Formula  Symmetry  Functional  Result
RhCa₆Ba₂  Fm3̄m  DFT (r2SCAN)  interband part of Im ε(ω) at a photon energy of 3 eV 4.0; interband part of Im ε(ω) at a photon energy of 5 eV 2.8
CuPtFe₂  P4/mmm  DFT (r2SCAN)  magnetic polarization J 1.47 T; spin polarization P at the Fermi energy -62 %
PtMo₆Ge  Pm3̄  DFT (r2SCAN)  V/N 15.3 Å3/atom
Ba2CeInS5  Cmc21  r2SCAN+rVV10  E_form -2.03 eV/atom